Computed values

Within r2SCAN, hexagonal CaNiSi<sub>2</sub> (P6<sub>3</sub>/mmc) is found to have a phonon-limited resistivity at 300 K of 14.9 μΩ cm.
tetragonal V<sub>2</sub>Al (I4/mmm) was studied in PET-OMAD-S (machine-learned potential), where its formation energy equals -0.14 eV/atom.
orthorhombic MgPb<sub>2</sub>Sn<sub>2</sub>Te<sub>5</sub> (Imm2) was studied in PBEsol, where its lowest optical phonon at the zone centre (negative if imaginary) equals 32.29 cm⁻¹.
Within r2SCAN, trigonal Ca<sub>3</sub>Fe<sub>2</sub>PbO<sub>9</sub> (P-3m1) is found to have a volume of 12.6 Å³/atom.